- gallium mononitride, Ga-site Li next to N-site As (LiGa–AsN), charge 0, atom: Li with 3 N at 1.91 to 1.94 Å, 1 As at 2.39 Å and 2 Ga at 2.55 Å, part of the defect: PBEsol ΔSCF on r2SCAN geometries (remark: such values missed their lab check, which had only other elements; HSE06 may give another structure) Li 1s core-level shift with respect to Li_Ga in the -2 charge state 1.77 eV